Calculated properties

compound & space group & case & theory & density of electronic states g(E) within roughly 0.4 eV on either side of the Fermi level [states/eV per atom] \\
\hline
Sc4As3Se & Pm-3m & Br incorporated on the Se sublattice, substituted fraction x = 1/4 & WC & 0.291 \\
Pt2Pd4B & Fddd & neutral vacancy on the Pt sublattice, 28 atoms per supercell & r2SCAN & 0.858 \\
Y6RuIn2 & P-62m & neutral antisite In on the Ru sublattice, 54 atoms per supercell & vdW-DF3-opt1 & 1.282 \\
Sc2PBi & R-3m & - & r2SCAN & 0.330 \\
Sc8Te3S & I4mm & - & v2-sregTM & 0.851 \\
Nb2MoSe2Te4 & P3m1 & - & HSEsol & 0.487 \\
Y3Pd2Ga & P4/mmm & La incorporated on the Y sublattice (8-fold site), substituted fraction x = 1/12 & r2SCAN & 0.565 \\
CaCu2O3 & Pmmn & Mg incorporated on the Cu sublattice, substituted fraction x = 1/16 & BEEF-vdW & 0.299 \\